Calculated properties

PBEsol+DMFT gives Zn4CoMn (No. 123) a largest lasting moment of a d shell in the paramagnet of 2.784 μB and a largest instantaneous moment of a d shell of 3.094 μB.
GGA-PBEsol predicts that Al5ScN6 (No. 115) (+1.6% biaxial strain in (110), no Poisson relaxation) has an energy relative to the unstrained cell of 6.925 meV/atom and a mean in-plane stress, positive in tension of 6.260 GPa.
PET-MAD-S 1.6 (machine-learned potential) predicts that Ag2ZnCa3 (No. 123) has a volume of 24.8 Å³ per atom.
rSCAN gives NbTaS2 (No. 162) a computed band gap of 0.00 eV.
PET-OMat-S (machine-learned potential) predicts that Al2B2P3As (No. 156) has a formation energy of -0.16 eV per atom.
r²SCAN+SOC gives Al4HgCu (No. 123) a volume of 17.6 Å³ per atom.
r²SCAN gives C2Si3 (No. 160) a density of 3.056 g/cm³, a mean distance to the nearest neighbour of 1.892 Å, a lattice constant a of 3.156 Å, a lattice constant c of 40.92 Å and a mean distance from the C site to its 4 nearest neighbours of 1.913 Å.
HISS gives NaH3N3C3O3Cl (R3m) a computed smallest direct gap of 7.142 eV.